First-principles data

Compound	Symmetry	Functional	Average distance from the Ir site to its 10 nearest neighbors [angstrom]
IrNiGeSi	Pm, No. 6	DFT (PBEsol)	2.609
ordered IrGe₀.₂₅Si₀.₇₅	Pm, No. 6	DFT (PBEsol)	2.665